First-principles data

[r2SCAN] tetragonal Y2Rh2Sn in P4/mbm: atomic volume = 21.0 Å³/atom
[r²SCAN, for the best-conducting or the mean polarisation] ScNb3O8 in P-4m2: first plasmon energy Ep (best-conducting or mean polarisation) = 1.87 eV
[r²SCAN+U] tetragonal CuMg5O6 in P4/mmm: ΔHf = -2.64 eV per atom
[r²SCAN+rVV10] cubic SiCF8 in P-43m, (111) slab: γ_surf = 0.09 J/m^2